{"formula": "Fe2Si5", "sg": "P4/mmm", "case": "+3% biaxial strain in the (001) plane", "xc": "PBEsol", "density of electronic states g(E) within roughly 0.4 eV on either side of the Fermi level [states/eV per atom]": 0.483}